DFT results

HSE06 gives Ga on the Zn site next to a Zn vacancy (Ga_{Zn}–V_{Zn}) in InGaZnO4 (space group P2/m) (with its cations ordered, net spin 1 μB at charge +2 and 0 μB at charge +1) (remark: one charge is never the lowest (negative U); such energies were too low in their lab check) a vertical emission energy for radiative electron capture at charge state +2 of 0.42 eV and a vertical photoionization energy for hole emission from charge state +2 of 2.60 eV.